Au2AgMnS4 in I-42m was studied in WC (remark: doubtful: it includes the strain energy of another functional's geometry), where its mixing energy relative to MnAg3S4 and MnAu3S4 in the I-42m structure equals -13.33 meV atom⁻¹.